Task: estimate the PBEsol result for rhombohedral potassium azide (KN3) (R-3m).
Answer: total (electronic + ionic) dielectric constant 4.5
Measurements on KN3 (I4/mcm) find a static permittivity of 6.9.